Computed values

| Crystal | Space group | Functional | Remark | Result |
|---|---|---|---|---|
| KBaBi | P-62m | N12 | - | mean atomic volume 43 Å3/atom |
| cubic TiFe4In intermetallic | No. 216 | PBEsol | doubtful | single-crystal elastic constant C44 99.18 GPa; maximum spin magnetic moment on a single atom 1.739 μB; VRH Poisson's ratio 0.286; polycrystalline longitudinal sound velocity 5.957 km s⁻¹; transverse elastic wave velocity in the polycrystal 3.261 km s⁻¹; θD from the mean sound velocity 462.9 K |